Calculated properties

fluorinated β-Ga2O3(010), with 11.6 F per nm², ligand transfer F* + SiH2Cl2 → Cl* + SiH2FCl, which hands Cl to a top Ga atom (originally bonded to 3 F and 2 O), 1.37 nm² cell; r2SCAN+rVV10 (remark: not checked against measurements; the surface is metastable, as it has a lower form); energy of the most strongly bound state found (relative to the separated reactants): -1.74 eV
(100) facet of HfF4, ligand transfer F* + SiCl(CH3)3 → Cl* + SiF(CH3)3, which hands Cl to a top Hf atom (originally bonded to 6 F), 1.52 nm² surface cell; HSE06-D3(BJ)//r2SCAN+rVV10 (remark: not checked against measurements); energy of the most strongly bound state found (relative to the separated reactants): -1.42 eV; reaction energy (from the most strongly bound state found to the separated products): 1.27 eV